Calculated properties

| Crystal | Space group | System | Theory | Remark | Result |
|---|---|---|---|---|---|
| monoclinic BaNCSCl(010) surface | No. 11 | 9.2 Å film | PBE0@PBE | - | theoretical Eg (direct) 6.038 eV |
| cuprite (cuprous oxide) | - | Cu-site Ni, 1 in 16 | DFT-PBEsol | - | ΔE_sub 0.5 eV |
| hcp lutetium | - | - | WC | - | density of electronic states g(E) within roughly 0.2 eV on either side of the Fermi level 1.710 states/eV per atom; avg. Fermi velocity vF 3.054 10⁵ m/s |
| monoclinic sodium chromite | No. 12 | - | DFT-PBE | - | max. atomic spin moment ms 2.932 μB |
| trigonal Nb3MoCrN5 | No. 156 | N-site S (site 3 of 5), 20% S | DFT-PBEsol | - | a-axis length 2.921 angstrom; cell parameter along the c axis 14.60 angstrom; doped-site bond distance d_avg, averaged over the 6 nearest neighbours 2.470 angstrom; volume change per atom 7.944 % |
| orthorhombic ordered Sn0.25Si0.75O2 | No. 71 | Sn-site Bi, 1 in 4 | r2SCAN+D3(BJ) | - | M_tot per cell 1 μB; max. atomic spin moment ms 0.154 μB |
| hexagonal TiWCS | No. 187 | neutral vacant W site, 32-atom cell | vdW-DF2 | - | density of electronic states g(E) within roughly 0.4 eV on either side of the Fermi level 0.426 states/eV per atom |
| wurtzite gallium antimonide(11-20) surface | - | 6.5 Å film | PBEsol+D3 | doubtful: it includes the strain energy of another functional's geometry | specific surface energy 0.7 J/m^2 |